Computed values

Formula; Space group; System; Method; Remark; DOS within ~0.4 eV of E_F [states/eV per atom]
Sc3InHf2N6; Pm; neutral Sc-on-Hf antisite (site 1 of 2), 24-atom cell; GGA-PBEsol; -; 0.163
Sc1 Se1 Te1; No. 63; phosphorus-for-tellurium substitution (PTe), 8.33% P substitution; r²SCAN; -; 0.202
ScHf3N2; P-3m1; neutral H interstitial, 36-atom cell; r2SCAN+D3(BJ); -; 0.619
Ga5 Mg2; No. 139; neutral gallium antisite on the magnesium site (GaMg), 28-site supercell; r2SCAN+SOC; doubtful; 0.244